Computed values

PBEsol ΔSCF on HSE06 geometries gives a Ge atom (bonded to 3 Si at 2.33 to 2.35 Å and 1 Ge at 2.40 Å; 2.0 Å into the Si0.75Ge0.25 from the Si0.75Ge0.25/SiO2 interface at the channel's upper face) in a stack of HfO2/SiO2 on Si0.75Ge0.25(001) strained to Si (remark: atoms' shifts narrowly missed their lab check; one small model of the interface; the alloy is an ordered stand-in) a Ge 2p core-electron binding energy shift (ΔCEBE), with the Si0.75Ge0.25 interior average set to zero of -0.24 eV, a germanium 2p binding energy shift excluding final-state effects, measured from the average line inside the Si0.75Ge0.25 of -0.30 eV and a final-state term of ΔE_B(Ge 2p) relative to the mean line in the Si0.75Ge0.25 interior of 0.06 eV.
rev-vdW-DF2//r²SCAN+rVV10 gives the reaction [S]* + HfCp(NMe2)3 → NMe2* + [S]Hf(C5H5)(NMe2)2* (HfCp(NMe2)3 = (cyclopentadienyl)tris(dimethylamido)hafnium) at a full inhibitor layer of benzenethiol (bound by PhSH → C6H5* + S* + ½ H2; 2.0 per nm²) on clean W(110) surface (surface cell area 1.48 nm²) (remark: not checked against measurements; from a constrained structure, not a true saddle) a transition-state energy relative to the separated reactants of 1.24 eV and an activation barrier from the adsorbed state of 2.13 eV.
LAK on r²SCAN geometries gives an In atom (with a share of the trapped electrons; neighbours O at 2.14, 2.15, 2.30 and 2.46 Å; nearest metal In at 2.79 Å; 4.9 Å from the defect) at interstitial H (charge -1; as a hydroxyl; nearest metals In at 2.5 Å, Zn at 2.7 Å, Zn at 2.7 Å, Zn at 2.7 Å and Zn at 2.7 Å) in amorphous InGaZnO_x (In/Ga/Zn molar ratio 1/1/4) (remark: such values missed their lab check, which had only other elements; a learned potential made the glass; metals trap two of the electrons, and in HSE06 such forms are almost never as stable as charge +1; includes a lasting rearrangement of the glass) a ¹¹⁵In quadrupolar coupling constant C_Q of 454 MHz and an EFG asymmetry parameter η of 0.77.
r²SCAN ΔSCF on r²SCAN+rVV10 geometries gives an N atom (in N2; bonded to N, and to Ir of the surface) of reacted N2O (split into N2 (on Ir) and O (on Ir)) on (2×2) phase of fcc-site O on Ir(111) at 1/4 ML coverage (adsorbed at a surface density of 0.98 × 10¹⁴ per cm²) (remark: not checked against measurements; other products may be lower) a N 1s XPS BE shift (ref. N bonded to N in N2O gas, adsorbate-free surface WF added) of -2.21 eV, an initial-state N 1s CLS vs N bonded to N in N2O(g), with the adsorbate-free surface work function Φ added of 1.96 eV and a N 1s binding-energy shift due to final-state effects (relative to N bonded to N in N2O gas, with the adsorbate-free surface's work function added) of -4.17 eV.
r²SCAN predicts that wurtzite AlN with 4.17% of the anions replaced by P (relaxed lattice, Al48P2N46 simulation cell) has a low-frequency dielectric constant for E ⊥ c, clamped cell of 8.11 and a static dielectric constant parallel to c at constant strain, ε_∥^S of 9.90.
PBEsol ΔSCF on r²SCAN+rVV10 geometries gives a surface O atom (bonded to H and Al, and to Si of the adsorbate; donating an H bond to Cl; 0.5 Å below the adsorbate-free surface's top heavy atom) beside reacted SiMe2Cl2 (split into C2H6ClSi (on O) and Cl (with no bond to the surface)) on amorphous Al2O3 with 7.2 OH per nm² (coverage 0.90 per nm²) (remark: its lab check passed, but had no case like this; one small patch, and a learned potential made the glass; the surface is metastable, as it has a lower form; other products may be lower) an E_B(O 1s) (adsorbate-free surface E_vac = 0, calibrated to one experimental line) of 538.01 eV and a XPS chemical shift of O 1s from the substrate component of 1.97 eV.
r²SCAN+rVV10 predicts that a surface O atom (bonded to 3 Hf, and to Hf of the adsorbate; 1.0 Å below the adsorbate-free surface's top heavy atom) beside the adsorbed product of the step (O)2Hf(C5H5)(NMe2)* + H2O → (O)2Hf(C5H5)(OH)* + HNMe2 (earlier: HfCp(NMe2)3 binds at O-H and loses NMe2 as HNMe2, then the grafted group loses NMe2 as HNMe2 to another O-H) on hydroxylated monoclinic HfO2(-111), with 2.3 terminal OH and 2.3 bridging OH per nm² (coverage 0.76 per nm²) (remark: the product may have lower forms) has a distance from O to its nearest bonded Hf neighbour of 2.09 Å, a longest O–Hf bond of 2.44 Å and a bond length between surface O and adsorbate Hf of 2.22 Å.
r²SCAN-D4//ωB97X-D3(BJ) predicts that the gas-phase dissociative ionization e⁻ + CFClI2 → CFClI⁺ + I + 2 e⁻ has a thermochemical reaction threshold ΔE(0 K) of 9.58 eV.
r²SCAN gives substitutional S on the Si site at the Si-terminated CoSi2(111)/Ta-terminated WC-type TaN(0001) coincidence interface (optimal segregation site, A = 0.86 nm² per solute, coincidence lattice of 7:12 surface meshes, azimuthal rotation 10.9°, TaN strained by -2.2% and -2.2%) (remark: an idealized interface, with no sites tried inside the TaN) a shortest S-Co distance from the solute of 2.14 Å, a shortest S-Ta distance from the solute of 2.33 Å, a shortest S-Si distance from the solute of 2.55 Å, a Bader charge of the S solute of -0.92 e and a Voronoi volume of the S solute of 13.4 Å^3.
r²SCAN gives B substituting for Si at the coincidence interface of B20 CoSi(001) with O-terminated α-quartz SiO2(0001) (substituting on the most open Si site, one solute atom per 1.54 nm², matched at 8:7 surface cells, rotated by 0°, SiO2 strained by 2.9% and 1.8%) (remark: not checked against measurements; an idealized interface, with no sites tried inside the SiO2; the partner has distorted; the host has moments that may be an artifact; the interface was relaxed in a higher electronic state) a segregation energy from substitutional solution in the CoSi bulk (negative when the solute is bound) of -0.58 eV.
GGA-PBEsol gives Mg/Sb co-substituted anatase TiO2 with 1 Mg and 2 Sb on the Ti sublattice per 8 f.u. (most stable ordering identified (P2), optimized at zero stress, undistorted anatase axes labeled so that a ≤ b, single-domain state at 0 K and fixed strain) (remark: the same calculation in r2SCAN+rVV10 missed its lab check) a min. principal dielectric constant (static) of 17.0, an intermediate principal component of the diagonalized static dielectric tensor of 28.1 and a maximum static dielectric eigenvalue ε_max of 37.1.
B2GP-PLYP-D3(BJ)//ωB97X-D3(BJ) gives the gas-phase dissociative ionization e⁻ + In(OMe)2 → In(OMe)⁺ + OCH3 + 2 e⁻ (remark: not checked against measurements) a thermochemical reaction threshold ΔE(0 K) of 9.42 eV.